{"formula": "bixbyite In2O3", "sg": "Ia-3, cubic", "case": "Rh(In) defect, charge +2, spin 1, on the In site with 6 O at a mean 2.18 Å, about Ci symmetry", "xc": "PBEsol on HSE06 geometries", "net spin on all the In atoms [electrons]": 0.04, "net spin on all the O atoms [electrons]": 0.99, "net spin on all the Rh atoms [electrons]": 0.97}